DFT results

According to PBEsol+SOC, HoAsO4 [I41/amd] has a maximum spin magnetic moment on a single atom of 3.754 μ_B and a largest single-atom μ_orb (magnitude) of 4.189 μ_B. At the SOGGA level, a neutral Mo vacancy (site 1 of 2) in Mo3VTe8 [P-6m2] (36-atom cell) shows a maximum spin magnetic moment on a single atom of 0.907 μ_B.